Calculated properties

1. bare Ru(0001), C atom (in C6H18N3Si; bonded to 3 H and N; C-N 1.45 Å) of reacted SiH(NMe2)3 (split into C6H18N3Si (on Ru) and H (on Ru)), coverage 0.99 per nm²: r2SCAN on r2SCAN+rVV10 geometries (remark: other products may be lower; the hole is probably overscreened in this small cell) Bader charge of C (with the core hole, counting its charge) -0.74 e, adsorbate's gain of Bader electrons with the core hole (which overstates the charge transfer) 0.54
2. surface vacancy V_Al on Al/Cu-terminated CuAl(001) (C2/m phase), cut: ideal, termination: lowest energy, cell angle β: 125°: r2SCAN + transition-state theory with r2SCAN vibrations (remark: this method missed its lab check on pure metals' adatoms; its lowest form is Cu vacancy plus Cu on Al's site) log10 of the defect's own diffusion coefficient in cm²/s at 300 °C (along [0-10]) -10.7, log10 of the surface mass-transport diffusivity δD in cm³/s at 100 °C (along [0-10], stoichiometric crystal) -35.0, log10 of the surface mass-transport diffusivity δD in cm³/s at 300 °C (along [0-10], stoichiometric crystal) -26.0, log10 of the surface mass-transport diffusivity δD in cm³/s at 400 °C (along [0-10], stoichiometric crystal) -23.5